Relaxed structures from a DFT study of a Ge vacancy near the interface of GeO2 on Ge(001)

They can include metastable forms and reference structures, such as a clean host or a free molecule. Learned potentials proposed many of the starting structures, and made any amorphous part.

A periodic cell (Ge123H6O63, charge -3, net moment 1 μB), relaxed in r2SCAN:
192
Lattice="11.3532 0 0 0 11.3532 0 0.4811 -0.3806 28.5721" pbc="T T T"
O 5.015 4.818 0.123
H 4.364 9.295 0.082
O 5.79 0.574 0.571
O 3.169 2.819 0.828
O 8.57 8.224 0.793
H 11.138 5.421 1.014
Ge 7.213 1.365 1.328
Ge 2.035 7.435 1.305
Ge 9.76 9.461 1.336
Ge 1.982 1.645 1.477
Ge 4.283 4.021 1.54
Ge 3.871 9.171 1.509
Ge 10.19 4.355 1.562
Ge 7.455 7.115 1.7
Ge 0.196 8.387 2.68
Ge 3.062 11.171 2.742
Ge 8.603 11.184 2.671
Ge 0.189 2.745 2.789
Ge 2.944 5.626 2.773
Ge 5.919 2.779 2.857
Ge 5.729 8.355 2.892
Ge 8.75 5.592 3.059
Ge 10.075 1.255 4.118
Ge 4.496 1.247 4.196
Ge 1.56 4.192 4.233
Ge 1.526 9.866 4.181
Ge 7.191 9.854 4.205
Ge 7.265 4.16 4.348
Ge 4.395 6.897 4.312
Ge 10.227 7.042 4.304
Ge 3.025 2.707 5.574
Ge 8.718 2.684 5.638
Ge 2.957 8.405 5.625
Ge 8.673 8.447 5.607
Ge 0.116 11.249 5.626
Ge 0.213 5.581 5.729
Ge 5.852 11.24 5.701
Ge 5.824 5.536 5.752
Ge 1.574 1.318 7.018
Ge 7.292 1.299 7.092
Ge 4.399 4.091 7.099
Ge 10.111 4.133 7.075
Ge 1.611 6.994 7.14
Ge 7.274 7.02 7.065
Ge 4.4 9.804 7.065
Ge 10.07 9.834 7.075
Ge 8.681 -0.112 8.531
Ge 0.207 2.747 8.491
Ge 5.852 2.699 8.5
Ge 3.026 5.538 8.54
Ge 8.706 5.598 8.467
Ge 5.809 8.38 8.505
Ge 11.487 8.413 8.506
Ge 2.954 11.215 8.456
Ge 4.392 1.271 9.87
Ge 10.134 1.322 9.903
Ge 7.279 4.174 9.86
Ge 1.628 9.748 9.932
Ge 7.231 9.814 9.922
Ge 1.534 4.196 9.981
Ge 10.156 6.925 9.961
Ge 4.364 7.022 9.983
Ge 0.2 -0.15 11.278
Ge 3.017 2.725 11.301
Ge 8.74 2.816 11.277
Ge 5.834 5.551 11.289
Ge 8.693 8.388 11.307
Ge 5.735 11.187 11.325
Ge 0.485 5.875 11.529
Ge 2.639 8.074 11.54
Ge 7.192 1.395 12.539
Ge 10.221 4.259 12.644
Ge 1.632 1.246 12.718
Ge 7.237 6.967 12.721
Ge 4.259 9.704 12.682
Ge 10.192 9.757 12.723
Ge 4.366 4.21 12.751
Ge 8.632 -0.035 13.868
Ge 2.764 5.775 13.909
Ge 0.476 8.218 13.94
Ge 11.577 2.717 14.049
Ge 5.844 2.744 14.13
Ge 8.73 5.601 14.112
Ge 5.745 8.36 14.121
Ge 3.008 -0.163 14.245
Ge 10.087 1.251 15.333
Ge 7.321 9.834 15.268
Ge 1.662 4.165 15.425
Ge 7.282 4.187 15.524
Ge 10.264 6.987 15.46
Ge 4.52 1.254 15.61
Ge 4.218 6.965 15.554
Ge 1.535 9.731 15.664
Ge 9.21 8.929 16.504
Ge 8.97 2.893 16.745
Ge 10.91 10.758 16.685
Ge 11.358 5.264 16.832
Ge 5.626 5.452 16.847
Ge 3.335 3.045 16.877
Ge 6.041 11.117 16.856
Ge 2.955 8.387 17.228
O 10.115 4.091 17.338
O 4.527 4.213 17.531
H 6.916 0.592 17.797
O 8.431 8.788 18.133
H 0.595 5.653 18.174
O 6.37 6.399 18.187
O 10.806 0.165 18.332
O 8.485 2.154 18.31
Ge 4.705 9.706 18.33
O 2.521 2.485 18.378
O 2.134 7.444 18.605
O 3.968 11.073 19.224
O 10.695 7.483 19.383
O 6.742 3.882 19.555
Ge 9.204 8.398 19.635
O 5.512 8.75 19.627
Ge 6.364 7.227 19.719
O 1.113 9.748 19.733
Ge 8.256 3.007 19.794
Ge 0.982 8.006 19.793
Ge 11.067 10.794 19.877
Ge 2.622 2.968 20.037
O 9.621 4.012 20.204
O 3.844 4.185 20.316
O 7.964 7.478 20.439
O 1.14 3.761 20.504
O 9.704 9.854 20.492
Ge 5.517 4.419 20.699
Ge 3.977 0.219 20.871
O 5.674 6.141 20.945
O 11.494 0.732 20.951
O 2.893 1.569 21.055
O 8.044 1.899 21.138
Ge 10.96 3.887 21.309
O 5.602 0.667 21.358
O 1.274 7.569 21.475
O 3.496 10.237 21.888
Ge 6.575 1.911 22.087
O 10.888 5.408 22.127
O 5.883 3.521 22.168
Ge 11.237 1.085 22.634
O 10.685 2.736 22.594
O 5.699 8.431 22.58
Ge 0.438 6.728 22.766
O 10.061 -0.026 23.239
Ge 4.421 9.508 23.163
O 3.4 2.828 23.617
O 10.465 7.564 23.613
O 1.282 0.968 23.688
O 6.986 1.528 23.729
O 7.717 6.428 23.695
Ge 6.124 7.182 23.76
O 4.679 6.146 23.943
O 1.713 6.249 23.877
H 3.893 3.565 23.995
O 3.231 8.629 24.094
O 5.022 10.821 24.157
Ge 3.191 6.939 24.539
Ge 6.56 0.106 24.639
Ge 2.089 2.228 24.595
Ge 9.252 6.732 24.598
O 7.922 10.358 24.611
Ge 9.523 -0.278 24.889
O 0.977 3.539 24.881
O 10.034 5.246 25.105
O 6.036 8.218 25.184
O 10.472 9.789 25.564
H 9.498 0.983 25.728
O 2.789 1.522 26.033
Ge 11.233 4.314 25.985
O 8.745 7.636 26.023
O 6.423 0.68 26.286
O 3.099 6.698 26.267
Ge 7.101 8.003 26.541
O 1.689 10.208 26.472
O 10.375 3.014 26.8
O 0.475 7.728 26.85
Ge 11.526 9.441 26.89
Ge 2.655 0.155 27.099
O 0.866 5.114 27.194
O 6.41 6.6 27.302
Ge 1.751 6.639 27.431
O 4.203 10.762 27.431
O 6.928 9.465 27.485
Ge 5.942 10.938 27.555
O 8.128 4.36 27.671
Ge 9.363 3.23 28.24
O 10.81 9.895 28.42
O 1.791 0.643 28.531
O 8.599 1.655 28.515
Ge 6.958 5.41 28.482

A periodic cell (Ge123H6O63), relaxed in r2SCAN:
192
Lattice="11.3532 0 0 0 11.3532 0 0.4811 -0.3806 28.5721" pbc="T T T"
O 4.931 4.865 0.131
H 4.263 9.327 0.089
O 5.749 0.578 0.577
O 3.096 2.847 0.841
O 8.508 8.241 0.8
H 11.07 5.46 1.032
Ge 7.151 1.382 1.34
Ge 1.965 7.456 1.32
Ge 9.692 9.489 1.318
Ge 1.916 1.662 1.469
Ge 4.21 4.052 1.536
Ge 3.793 9.196 1.52
Ge 10.113 4.391 1.558
Ge 7.377 7.132 1.676
Ge 0.116 8.42 2.685
Ge 8.536 11.201 2.675
Ge 0.108 2.767 2.767
Ge 2.872 5.651 2.782
Ge 2.982 11.199 2.754
Ge 5.841 2.803 2.855
Ge 5.661 8.374 2.883
Ge 8.664 5.619 3.053
Ge 9.998 1.283 4.111
Ge 4.413 1.281 4.2
Ge 1.464 4.215 4.219
Ge 1.442 9.903 4.186
Ge 7.11 9.877 4.199
Ge 7.179 4.191 4.343
Ge 4.318 6.936 4.309
Ge 10.123 7.074 4.304
Ge 11.387 -0.067 5.63
Ge 2.929 2.747 5.57
Ge 8.633 2.714 5.626
Ge 2.872 8.439 5.619
Ge 8.57 8.473 5.623
Ge 0.115 5.608 5.713
Ge 5.729 5.57 5.745
Ge 5.77 11.267 5.692
Ge 1.485 1.366 7.028
Ge 7.201 1.332 7.073
Ge 4.293 4.14 7.092
Ge 10.013 4.169 7.067
Ge 1.517 7.021 7.116
Ge 7.153 7.043 7.089
Ge 4.309 9.84 7.061
Ge 9.992 9.856 7.066
Ge 2.89 -0.079 8.45
Ge 8.592 -0.087 8.492
Ge 5.745 2.745 8.461
Ge 11.466 2.81 8.5
Ge 8.589 5.611 8.467
Ge 5.67 8.413 8.541
Ge 11.402 8.42 8.489
Ge 2.902 5.58 8.552
Ge 7.119 4.215 9.848
Ge 4.297 1.362 9.865
Ge 10.022 1.367 9.855
Ge 10.047 6.948 9.936
Ge 1.523 9.806 9.886
Ge 7.14 9.85 9.885
Ge 1.444 4.26 10.031
Ge 4.216 7.014 10.051
Ge 11.456 -0.092 11.207
Ge 8.583 2.811 11.209
Ge 5.699 -0.074 11.255
Ge 2.915 2.771 11.349
Ge 8.585 8.411 11.256
Ge 5.724 5.578 11.356
Ge 0.209 5.839 11.584
Ge 2.657 8.366 11.581
Ge 7.181 1.355 12.545
Ge 10.004 4.214 12.597
Ge 10.138 9.764 12.603
Ge 1.555 1.222 12.687
Ge 7.195 6.974 12.71
Ge 4.286 9.869 12.662
Ge 4.39 4.109 12.828
Ge 0.48 8.177 13.647
Ge 8.633 -0.073 13.868
Ge 11.392 2.659 13.894
Ge 5.752 8.464 14.01
Ge 8.634 5.575 14.128
Ge 2.965 -0.138 14.239
Ge 5.86 2.656 14.155
Ge 3.282 5.225 14.784
Ge 10.016 1.274 15.338
Ge 10.318 6.96 15.28
Ge 7.305 9.832 15.266
Ge 1.335 3.918 15.466
Ge 1.511 9.654 15.529
Ge 4.514 1.188 15.619
Ge 7.214 4.143 15.566
Ge 4.308 7.291 15.62
Ge 9.236 8.892 16.394
O 4.068 4.491 16.529
Ge 10.913 10.76 16.594
Ge 3.116 2.86 16.773
Ge 8.893 2.887 16.802
Ge 11.237 5.276 16.83
Ge 5.646 5.624 16.773
Ge 6.04 11.086 16.879
O 9.842 4.288 17.303
Ge 2.868 8.479 17.307
H 6.913 0.6 17.788
O 8.493 8.467 17.971
H 0.566 5.638 18.128
O 11.028 0.163 18.221
O 8.508 2.134 18.369
O 2.499 2.595 18.401
O 6.044 6.229 18.384
Ge 4.675 9.749 18.385
O 2.137 7.359 18.572
O 4.032 -0.191 19.245
O 10.715 7.373 19.407
Ge 9.235 8.32 19.541
O 5.498 8.768 19.634
O 1.153 9.637 19.598
O 7.3 4.217 19.744
O 4.397 3.959 19.777
Ge 6.312 7.239 19.809
Ge 0.999 7.91 19.808
Ge 11.17 10.753 19.778
Ge 8.594 3.032 19.867
Ge 2.92 3.045 20.034
O 10.197 3.695 20.005
O 9.706 9.872 20.226
O 7.955 7.503 20.392
O 1.622 4.003 20.698
Ge 5.824 4.444 20.672
Ge 4.15 0.273 20.914
O 11.67 0.614 20.902
O 3.121 1.671 21.084
O 5.697 6.147 21.061
O 8.262 1.978 21.224
O 5.819 0.661 21.285
Ge 11.335 3.863 21.315
O 1.294 7.568 21.497
O 3.607 10.281 21.87
Ge 6.741 1.908 22.092
O 5.949 3.474 22.117
O 10.973 5.368 22.083
O 11.004 2.683 22.541
Ge 11.422 0.994 22.593
O 5.72 8.415 22.574
Ge 0.455 6.709 22.795
O 10.18 -0.057 23.174
Ge 4.479 9.525 23.179
O 10.446 7.528 23.582
O 1.444 0.889 23.672
O 7.077 1.548 23.748
O 3.435 2.885 23.69
O 7.72 6.408 23.716
Ge 6.139 7.183 23.782
O 1.727 6.275 23.92
O 4.684 6.173 24.005
H 3.909 3.601 24.13
O 3.256 8.668 24.087
O 5.099 10.864 24.116
Ge 6.638 0.114 24.641
Ge 2.13 2.201 24.621
Ge 9.256 6.713 24.618
Ge 3.202 6.988 24.578
O 8.003 10.374 24.567
Ge 9.612 -0.278 24.827
O 0.951 3.452 24.913
O 10.076 5.24 25.1
O 6.081 8.275 25.167
O 10.52 9.773 25.529
H 9.616 1.002 25.64
Ge 11.243 4.287 26.005
O 8.757 7.623 26.042
O 2.799 1.495 26.069
O 6.487 0.664 26.293
O 3.081 6.787 26.311
Ge 7.111 8.015 26.544
O 1.709 10.134 26.527
O 10.342 3.024 26.832
O 11.759 7.705 26.929
Ge 11.507 9.428 26.905
Ge 2.661 0.112 27.108
O 0.902 5.087 27.197
O 6.374 6.608 27.26
Ge 1.721 6.641 27.445
O 4.225 10.738 27.399
O 6.93 9.452 27.523
Ge 5.955 10.932 27.548
O 8.049 4.351 27.669
Ge 9.301 3.248 28.241
O 10.742 9.915 28.407
O 1.782 0.594 28.539
Ge 6.889 5.425 28.454
O 8.564 1.669 28.554

A periodic cell (Ge123H6O63, charge -2), relaxed in r2SCAN:
192
Lattice="11.3532 0 0 0 11.3532 0 0.4811 -0.3806 28.5721" pbc="T T T"
O 4.977 4.82 0.119
H 4.336 9.297 0.084
O 5.785 0.544 0.564
O 3.131 2.813 0.833
O 8.541 8.223 0.785
H 11.109 5.426 1.023
Ge 7.188 1.36 1.327
Ge 2.014 7.435 1.302
Ge 9.73 9.466 1.315
Ge 1.956 1.635 1.493
Ge 4.248 4.019 1.534
Ge 3.843 9.175 1.51
Ge 10.155 4.358 1.556
Ge 7.42 7.114 1.683
Ge 0.164 8.389 2.664
Ge 8.574 11.181 2.668
Ge 0.148 2.743 2.78
Ge 5.882 2.774 2.848
Ge 2.912 5.625 2.775
Ge 3.032 11.168 2.757
Ge 5.699 8.354 2.886
Ge 8.709 5.592 3.048
Ge 10.034 1.259 4.116
Ge 4.462 1.248 4.198
Ge 1.512 4.192 4.224
Ge 1.485 9.864 4.179
Ge 7.153 9.856 4.199
Ge 7.223 4.162 4.338
Ge 4.36 6.906 4.309
Ge 10.187 7.044 4.288
Ge 2.976 2.707 5.562
Ge 8.671 2.689 5.633
Ge 2.916 8.409 5.623
Ge 8.635 8.448 5.595
Ge 11.426 11.251 5.619
Ge 5.783 5.54 5.744
Ge 0.163 5.582 5.72
Ge 5.813 11.24 5.699
Ge 1.527 1.318 7.014
Ge 7.24 1.308 7.087
Ge 4.338 4.105 7.077
Ge 10.058 4.139 7.075
Ge 1.563 6.995 7.127
Ge 7.239 7.024 7.055
Ge 4.355 9.812 7.067
Ge 10.022 9.84 7.065
Ge 8.629 -0.106 8.517
Ge 0.156 2.749 8.483
Ge 5.782 2.718 8.47
Ge 2.972 5.542 8.532
Ge 8.652 5.605 8.476
Ge 5.771 8.38 8.491
Ge 11.436 8.413 8.482
Ge 2.901 11.222 8.46
Ge 7.182 4.187 9.845
Ge 4.324 1.316 9.86
Ge 10.075 1.326 9.891
Ge 1.565 9.741 9.921
Ge 7.178 9.824 9.909
Ge 1.459 4.221 9.975
Ge 10.109 6.946 9.959
Ge 4.312 7.035 9.965
Ge 8.643 2.821 11.23
Ge 5.676 -0.129 11.279
Ge 2.915 2.743 11.311
Ge 5.763 5.577 11.307
Ge 8.648 8.414 11.3
Ge 11.476 11.185 11.258
Ge 0.402 5.881 11.534
Ge 2.603 8.085 11.506
Ge 7.15 1.383 12.519
Ge 10.08 4.287 12.583
Ge 4.181 9.758 12.598
Ge 1.546 1.226 12.694
Ge 7.204 6.976 12.707
Ge 4.347 4.151 12.781
Ge 10.152 9.751 12.754
Ge 8.582 -0.023 13.847
Ge 11.372 2.668 13.912
Ge 0.45 8.184 13.899
Ge 5.735 8.477 13.987
Ge 5.81 2.697 14.109
Ge 8.665 5.618 14.141
Ge 2.917 -0.186 14.22
Ge 3.214 5.277 14.728
Ge 7.28 9.865 15.254
Ge 9.962 1.289 15.359
Ge 1.282 3.964 15.488
Ge 7.173 4.187 15.509
Ge 10.21 7.035 15.472
Ge 4.469 1.197 15.553
Ge 4.269 7.321 15.601
Ge 1.391 9.764 15.644
O 4.04 4.512 16.526
Ge 9.146 8.966 16.522
Ge 3.095 2.885 16.73
Ge 10.823 10.833 16.732
Ge 8.809 2.92 16.777
Ge 5.6 5.645 16.75
Ge 5.983 11.111 16.846
Ge 11.167 5.285 16.904
Ge 2.816 8.521 17.27
O 9.782 4.269 17.368
H 6.839 0.614 17.778
O 8.326 8.799 18.134
H 0.516 5.542 18.224
O 8.346 2.188 18.348
O 10.745 0.251 18.384
O 2.522 2.583 18.385
O 6.052 6.203 18.387
Ge 4.633 9.753 18.353
O 2.052 7.397 18.528
O 4.004 -0.193 19.25
O 10.597 7.458 19.334
O 1.053 9.694 19.529
Ge 9.139 8.42 19.623
O 5.428 8.76 19.627
Ge 0.895 7.966 19.723
Ge 8.593 3.032 19.847
O 4.449 3.934 19.75
Ge 6.268 7.247 19.794
O 7.391 4.315 19.862
Ge 11.082 10.791 19.876
Ge 2.954 3.044 20.001
O 10.254 3.548 19.978
O 7.894 7.51 20.433
O 9.706 9.854 20.48
O 1.662 4.006 20.692
Ge 5.843 4.461 20.676
Ge 4.141 0.271 20.907
O 0.368 0.584 21.008
O 3.148 1.694 21.089
O 5.649 6.158 21.063
O 8.249 1.972 21.208
O 5.812 0.626 21.314
Ge 11.369 3.845 21.279
O 1.198 7.63 21.421
O 3.577 10.303 21.891
O 10.949 5.377 21.969
Ge 6.731 1.901 22.078
O 5.931 3.463 22.111
O 11.075 2.732 22.58
O 5.702 8.428 22.563
Ge 11.437 1.031 22.667
Ge 0.41 6.721 22.705
O 10.143 0.048 23.25
Ge 4.457 9.526 23.176
O 10.402 7.508 23.526
O 7.058 1.544 23.741
O 3.481 2.86 23.722
O 7.689 6.374 23.678
Ge 6.11 7.159 23.734
O 1.445 0.901 23.762
O 1.697 6.277 23.813
O 4.651 6.149 23.933
H 3.932 3.618 24.113
O 3.236 8.651 24.071
O 5.077 10.84 24.15
Ge 3.166 6.958 24.512
Ge 6.619 0.113 24.637
Ge 9.232 6.684 24.57
O 7.98 10.367 24.567
Ge 2.165 2.222 24.668
Ge 9.576 -0.274 24.882
O 1.022 3.51 24.939
O 10.072 5.217 25.045
O 6.052 8.214 25.147
O 10.511 9.763 25.52
H 9.542 0.958 25.762
Ge 11.237 4.295 25.991
O 8.742 7.595 25.995
O 2.828 1.535 26.128
O 3.059 6.699 26.235
O 6.475 0.664 26.289
Ge 7.1 7.979 26.515
O 1.698 10.19 26.479
O 10.349 3.01 26.796
O 0.454 7.722 26.87
Ge 11.525 9.437 26.885
Ge 2.675 0.12 27.125
O 0.839 5.113 27.21
O 6.387 6.583 27.268
Ge 1.736 6.633 27.427
O 4.231 10.716 27.392
O 6.943 9.438 27.465
Ge 5.963 10.913 27.54
O 8.095 4.352 27.66
Ge 9.334 3.23 28.234
O 10.765 9.899 28.393
O 8.578 1.654 28.521
Ge 6.923 5.405 28.465
O 1.8 0.561 28.566

A periodic cell (Ge123H6O63, charge -3, net moment 1 μB), relaxed in r2SCAN:
192
Lattice="11.3532 0 0 0 11.3532 0 0.4811 -0.3806 28.5721" pbc="T T T"
O 4.95 4.885 0.146
H 4.333 9.33 0.12
O 5.746 0.6 0.59
O 3.121 2.872 0.828
O 8.521 8.24 0.808
H 11.075 5.448 1.005
Ge 1.985 7.462 1.306
Ge 9.713 9.479 1.338
Ge 7.161 1.387 1.361
Ge 1.949 1.682 1.472
Ge 3.822 9.194 1.542
Ge 4.226 4.072 1.555
Ge 10.136 4.385 1.577
Ge 7.408 7.138 1.723
Ge 0.147 8.416 2.686
Ge 3.027 11.217 2.741
Ge 8.557 11.204 2.687
Ge 0.144 2.772 2.785
Ge 2.882 5.666 2.797
Ge 5.861 2.821 2.871
Ge 5.693 8.39 2.907
Ge 8.705 5.624 3.076
Ge 10.022 1.29 4.125
Ge 4.433 1.298 4.214
Ge 1.502 4.22 4.243
Ge 1.471 9.921 4.173
Ge 7.144 9.885 4.228
Ge 4.346 6.938 4.322
Ge 10.165 7.091 4.318
Ge 7.208 4.201 4.362
Ge 11.416 -0.067 5.636
Ge 2.96 2.748 5.593
Ge 8.66 2.721 5.644
Ge 2.902 8.458 5.617
Ge 8.606 8.478 5.635
Ge 5.793 -0.072 5.706
Ge 0.149 5.618 5.725
Ge 5.763 5.58 5.767
Ge 1.504 1.367 7.04
Ge 7.238 1.331 7.096
Ge 4.338 4.134 7.116
Ge 10.041 4.189 7.077
Ge 1.554 7.035 7.122
Ge 7.184 7.07 7.099
Ge 4.326 9.856 7.071
Ge 10.023 9.862 7.086
Ge 2.894 -0.083 8.469
Ge 8.627 -0.087 8.524
Ge 5.79 2.734 8.498
Ge 11.465 2.79 8.499
Ge 2.955 5.598 8.54
Ge 8.615 5.632 8.472
Ge 5.716 8.446 8.538
Ge 11.447 8.433 8.508
Ge 4.33 1.324 9.883
Ge 10.069 1.341 9.904
Ge 7.191 4.214 9.867
Ge 10.018 7.02 9.943
Ge 1.507 9.849 9.933
Ge 7.185 9.848 9.931
Ge 1.516 4.201 9.968
Ge 4.283 7.038 10.021
Ge 8.615 2.781 11.243
Ge 5.709 -0.107 11.306
Ge 11.422 -0.127 11.33
Ge 2.957 2.74 11.349
Ge 5.779 5.595 11.321
Ge 11.459 5.645 11.396
Ge 8.657 8.502 11.371
Ge 2.749 8.402 11.511
Ge 7.094 1.443 12.595
Ge 1.605 1.209 12.73
Ge 10.044 4.13 12.696
Ge 7.223 6.987 12.713
Ge 4.336 4.227 12.764
Ge 4.327 9.834 12.787
Ge 10.203 9.752 12.88
Ge 1.151 7.111 13.167
Ge 8.583 -0.003 13.823
Ge 11.556 2.686 14.039
Ge 8.707 5.62 14.121
Ge 5.761 8.363 14.143
Ge 5.803 2.796 14.168
Ge 2.87 5.643 14.17
Ge 2.977 -0.165 14.329
Ge 10.581 6.985 15.018
Ge 10.063 1.241 15.315
Ge 7.38 9.808 15.269
Ge 1.544 9.415 15.413
Ge 1.651 4.023 15.517
Ge 4.566 1.219 15.639
Ge 7.301 4.185 15.558
Ge 4.27 7.023 15.664
Ge 9.456 8.887 16.214
Ge 11.113 10.743 16.489
Ge 11.356 5.327 16.706
Ge 9.024 2.909 16.761
Ge 3.381 2.965 16.922
Ge 5.64 5.429 16.859
Ge 6.118 11.08 16.874
O 10.079 4.22 17.294
Ge 2.952 8.442 17.301
O 4.513 4.21 17.529
H 7.008 0.585 17.778
O 8.855 8.134 17.752
H 0.562 5.876 18.004
O 11.169 0.156 18.136
O 6.329 6.375 18.209
O 8.598 2.172 18.344
O 2.574 2.445 18.426
Ge 4.755 9.708 18.364
O 2.261 7.438 18.721
O 4.033 11.091 19.247
Ge 9.352 8.224 19.408
O 6.771 3.868 19.559
O 10.848 7.335 19.644
O 5.615 8.773 19.644
Ge 6.409 7.221 19.721
Ge 11.134 10.77 19.694
Ge 8.305 3.03 19.817
Ge 1.114 7.962 19.932
O 1.161 9.706 19.856
O 9.646 9.871 19.972
Ge 2.659 2.968 20.074
O 9.644 4.072 20.229
O 3.888 4.181 20.348
O 8.052 7.485 20.297
O 1.169 3.771 20.495
Ge 5.565 4.424 20.718
O 11.394 0.717 20.817
Ge 4.008 0.226 20.898
O 5.752 6.144 20.971
O 2.892 1.554 21.082
O 8.082 1.913 21.152
Ge 10.996 3.893 21.317
O 5.626 0.696 21.382
O 1.434 7.526 21.608
O 3.534 10.228 21.895
Ge 6.618 1.925 22.108
O 5.93 3.535 22.192
O 10.967 5.363 22.222
Ge 11.211 1.022 22.519
O 10.683 2.681 22.531
O 5.721 8.424 22.598
Ge 0.506 6.697 22.846
O 10.051 -0.102 23.144
Ge 4.448 9.506 23.183
O 1.258 0.902 23.578
O 3.329 2.825 23.612
O 7.031 1.529 23.746
O 7.748 6.453 23.718
O 10.518 7.545 23.658
Ge 6.153 7.195 23.796
H 3.802 3.545 24.045
O 1.749 6.212 23.991
O 4.715 6.157 24.002
O 3.256 8.631 24.117
O 5.051 10.832 24.156
Ge 2.013 2.155 24.542
Ge 9.278 6.739 24.633
Ge 3.228 6.95 24.604
O 7.949 10.363 24.629
Ge 6.586 0.11 24.655
Ge 9.561 -0.275 24.823
O 0.855 3.42 24.849
O 9.997 5.228 25.147
O 6.068 8.256 25.202
O 10.534 9.823 25.522
H 9.575 1.022 25.607
O 2.707 1.428 25.97
Ge 11.204 4.267 25.986
O 8.77 7.671 26.045
O 6.438 0.688 26.299
O 3.114 6.754 26.333
Ge 7.124 8.034 26.566
O 1.72 10.083 26.582
O 10.325 3.003 26.835
O 11.752 7.67 26.837
Ge 11.496 9.392 26.892
Ge 2.628 0.114 27.105
O 0.906 5.051 27.14
O 6.419 6.624 27.3
Ge 1.71 6.615 27.429
O 4.203 10.779 27.424
O 6.934 9.488 27.52
Ge 5.936 10.954 27.569
O 8.062 4.353 27.7
Ge 9.312 3.239 28.265
O 10.745 9.875 28.398
O 1.774 0.668 28.521
Ge 6.919 5.437 28.501
O 8.562 1.662 28.555
